When a neutral W vacancy in TiWPt2Si4 (P4/mmm) (32-atom cell, from the pure elements) is calculated with GGA-PBEsol, the E_f is 1.2 eV.

When hafnium replacing lanthanum in BaLa2RuO6 (R-3, #148) (site fraction 1/8) is calculated with HSE (remark: doubtful: the run may have ended in a false, metastable or unconverged electronic or spin state), the theoretical widest gap in the density of states around E_F is 1.484 eV, the theoretical ε(lowest unoccupied) − ε(highest occupied) is 0.000 eV and the maximum spin magnetic moment on a single atom is 1.590 μ_B.